HSE06 predicts that the Mn interstitial (Mn_i) in tungstenite (tungsten(IV) sulfide) (space group P63/mmc) has a shortest Mn–S separation, defect charge 0 of 2.22 Å.